Computed values

Cs2Cu2SnS4 (Fddd); r2SCAN; computed smallest valence-to-conduction band separation at the same k-point: 2.01 eV; computed SOC-corrected band gap: 2.00 eV
In$_{15}$GaO$_{24}$ (indium gallium oxide) (R$\bar{3}$); HSE06; computed smallest valence-to-conduction band separation at the same k-point: 2.65 eV; computed SOC-corrected band gap: 2.63 eV
Hg$_{2}$O$_{4}$S$_{3}$ (C2); HSE06; computed smallest valence-to-conduction band separation at the same k-point: 3.42 eV
Ge$_{7}$O$_{27}$Si$_{5}$Sr$_{3}$ (P1); HSE06; computed smallest valence-to-conduction band separation at the same k-point: 5.63 eV; computed SOC-corrected band gap: 5.63 eV; theoretical density: 4.36 g/cm3; E$_{compound}$ − E$_{competing}$ phases: 17 meV per atom
SrCa$_{3}$Hf$_{4}$O$_{12}$ (strontium calcium hafnium oxide) (Pm); HSE06; computed smallest valence-to-conduction band separation at the same k-point: 6.07 eV
Hf3ZrO8 (I-42m); HSE06; computed smallest valence-to-conduction band separation at the same k-point: 6.19 eV
Al$_{2}$B$_{7}$C$_{8}$N$_{3}$ (Amm2); r2SCAN; computed smallest valence-to-conduction band separation at the same k-point: 0.94 eV
InSnF$_{5}$ (indium tin fluoride) (P2/c); HSE06; computed smallest valence-to-conduction band separation at the same k-point: 4.30 eV; computed SOC-corrected band gap: 4.29 eV